Simulation summary

formula; case; functional; remark; result
gaseous GeH2I2; name: diiodogermane; ωB97M-V//ωB97X-D3(BJ); "not checked against measurements; probably a little low, as the bonds to iodine come out too short"; "vertical first electron affinity 0.32 eV; first VDE of the corresponding monoanion 2.84 eV"
zinc-blende ZnSe; P_{Se}, each chemical potential set to the energy per atom of the pure element; DFT-HSE06; not checked against measurements; "defect formation energy with EF halfway between the VBM and CBM 1.68 eV; favored charge state for the Fermi level at the gap center -1 e; defect formation energy at the valence band maximum (q = 0) 2.47 eV; defect formation energy at the valence band maximum (q = -1) 2.89 eV"
substrate-free ZrO2 film with a thickness of 5 cation layers, cut parallel to the (111) plane of the polar Pca21 crystal; bulk P ∥ c, clean slab; LDA on r²SCAN+rVV10 geometries; not checked against measurements; "energy of the uncleaved crystal above the bulk monoclinic phase (space group P21/c) 40.1 meV per cation; E_vac at the face with positive polarisation charge referenced to E_vac at the face with negative polarisation charge -1.32 eV"
elementary step BNB* + * → BN* + B* on Mo(110); -; RPBE//rev-vdW-DF2; -; forward activation barrier from the adsorbed reactant 1.20 eV